Simulation summary

SnPbS₂ (space group P4/mmm) | SevenNet-l3i5 (machine-learned potential) (remark: doubtful: the cell and its end members may not have kept one structure) | mixing enthalpy with respect to Fm3̄m PbS and Fm3̄m SnS: 5.447 meV/atom
Sn₃PbS₄ (space group Pm3̄m) | PBEsol (remark: doubtful: the cell and its end members may not have kept one structure) | mixing enthalpy with respect to Fm3̄m PbS and Fm3̄m SnS: 6.366 meV/atom